{"formula": "low-density a-InGaZnO4 (ρ = 5.53 g/cm³)", "case": "In atom (with a share of the trapped electrons; neighbours O at 2.04, 2.10, 2.29 and 2.37 Å; nearest metal Ga at 2.59 Å; 1.54 Å from the defect) at an O vacancy (charge 0; the missing O was bonded to 3 In and 1 Ga; nearest metals In at 1.5 Å, Ga at 1.8 Å, In at 2.6 Å, In at 2.7 Å and Ga at 3.2 Å)", "xc": "DFT (r2SCAN)", "remark": "a learned potential made the glass; includes a lasting rearrangement of the glass", "gain of s electrons in the atom's sphere (relative to the same atom without the defect)": 0.10}